PET-OMat-S (machine-learned potential) gives CdBe3Te4 (space group Pmm2) a minimum optical phonon frequency ω_min at the Γ point (imaginary modes negative) of 46.89 1/cm.
DFT (r2SCAN) gives PbZn4Te5 (space group Imm2) a minimum optical phonon frequency ω_min at the Γ point (imaginary modes negative) of 20.62 1/cm.
rVV10 gives iodine monobromide (space group P21/c) (at 4 GPa) a minimum optical phonon frequency ω_min at the Γ point (imaginary modes negative) of 27.75 1/cm.
DFT-PBEsol predicts that GaAlS2Se (space group Cm) (+1% biaxial strain in the (100) plane, other dimensions held) has a minimum optical phonon frequency ω_min at the Γ point (imaginary modes negative) of 83.67 1/cm, a direction-averaged optical dielectric constant of 6.032 and a long-wavelength index of refraction (isotropic average) of 2.456.
DFT (r2SCAN) predicts that pyrite platinum pernitride (+0.8% biaxial strain in the (001) plane) has a minimum optical phonon frequency ω_min at the Γ point (imaginary modes negative) of 176.0 1/cm, a direction-averaged optical dielectric constant of 18.69 and a long-wavelength index of refraction (isotropic average) of 4.323.
DFT (LDA) predicts that TiV4W (space group F-43m) has a minimum optical phonon frequency ω_min at the Γ point (imaginary modes negative) of 161.5 1/cm.
DFT (r2SCAN) predicts that IrAsTe (space group Pmn21) (+2% biaxial strain in the (100) plane) has a minimum optical phonon frequency ω_min at the Γ point (imaginary modes negative) of 97.39 1/cm.
MACE-MPA-0 (machine-learned potential) predicts that NiPt5Fe2 (space group I4/mmm) (-3.6% biaxial strain in the (001) plane, other dimensions held) has a minimum optical phonon frequency ω_min at the Γ point (imaginary modes negative) of 69.68 1/cm.
DFT (r2SCAN) gives PdPtNi2GeSi (space group P4mm) (-2.4% uniaxial strain along [110], other dimensions held) a minimum optical phonon frequency ω_min at the Γ point (imaginary modes negative) of 92.33 1/cm.
DFT-PBEsol predicts that Sc2NiGa (space group P4/mmm) has a minimum optical phonon frequency ω_min at the Γ point (imaginary modes negative) of 104.0 1/cm.
r2SCAN+D3(BJ) predicts that CaAl2SnO6 (space group R3) has a minimum optical phonon frequency ω_min at the Γ point (imaginary modes negative) of 186.1 1/cm, a direction-averaged optical dielectric constant of 3.632, a long-wavelength index of refraction (isotropic average) of 1.906 and a Δn (ne − no) of -0.067.
SevenNet-0 (machine-learned potential) predicts that MgHg2ZnSe4 (space group R3m) has a minimum optical phonon frequency ω_min at the Γ point (imaginary modes negative) of 22.10 1/cm.
DFT (r2SCAN) predicts that CsSnH (space group P21/m) has a minimum optical phonon frequency ω_min at the Γ point (imaginary modes negative) of 46.55 1/cm.
DFT (r2SCAN) gives ZnAl6SnN8 (space group P-42m) a minimum optical phonon frequency ω_min at the Γ point (imaginary modes negative) of 153.1 1/cm, a lattice thermal conductivity (κxx + κyy + κzz)/3 at 300 K of 61.05 W m-1 K-1, a lattice thermal conductivity κ⊥ (normal to c) at 300 K of 64.79 W m-1 K-1, a phonon thermal conductivity along the c-axis at 300 K of 53.56 W m-1 K-1 and a directionally averaged lattice thermal conductivity at 300 K without isotope scattering of 66.15 W m-1 K-1.
N12 gives InGaPSb (space group Pmm2) (on the lattice of InGaAsSb) a minimum optical phonon frequency ω_min at the Γ point (imaginary modes negative) of 40.24 1/cm.
DFT-PBEsol predicts that KNa2CdH5 (space group Immm) has a minimum optical phonon frequency ω_min at the Γ point (imaginary modes negative) of 65.72 1/cm, a direction-averaged optical dielectric constant of 4.341 and a long-wavelength index of refraction (isotropic average) of 2.083.
SevenNet-0 (machine-learned potential) gives BaSrZnTeO6 (space group F-43m) a minimum optical phonon frequency ω_min at the Γ point (imaginary modes negative) of -72.23 1/cm.
EAM (force field) predicts that Ag3Au5 (space group Amm2) has a minimum optical phonon frequency ω_min at the Γ point (imaginary modes negative) of 51.47 1/cm.
CHGNet 0.3.0 (machine-learned potential) gives HP-LaPdSn (+1.5% uniaxial strain along [11-20]) a minimum optical phonon frequency ω_min at the Γ point (imaginary modes negative) of 35.85 1/cm.
rVV10 gives HfZrS2Te2 (space group Cm) a minimum optical phonon frequency ω_min at the Γ point (imaginary modes negative) of 59.60 1/cm.
DFT-PBEsol predicts that La5YAu4Zn2 (space group I4mm) has a minimum optical phonon frequency ω_min at the Γ point (imaginary modes negative) of 26.12 1/cm.
MACE-MPA-0 (machine-learned potential) gives In3GaN3Sb (space group Pmm2) a minimum optical phonon frequency ω_min at the Γ point (imaginary modes negative) of 53.23 1/cm.
DFT-PBEsol gives BeZnSe2 (space group Pmc21) a minimum optical phonon frequency ω_min at the Γ point (imaginary modes negative) of 60.12 1/cm.
DFT-PBEsol predicts that CuScS2 (space group I-42d) (+2.25% shear strain between [001] and [110]) has a minimum optical phonon frequency ω_min at the Γ point (imaginary modes negative) of 57.21 1/cm, a direction-averaged optical dielectric constant of 8.689 and a long-wavelength index of refraction (isotropic average) of 2.948.